formula & space group & case & method & result & lab value \\
\hline
tetragonal InPt$_2$Mg & No. 123 & - & GGA-PBEsol & bulk modulus 157 GPa & - \\
zinc-blende cadmium sulfide & - & -1% strain applied along the [110] axis & SOGGA11-X & calculated energy gap 3.9 eV & unstrained CdS (sphalerite, F-43m): band gap = 2.42 eV (298 K) \\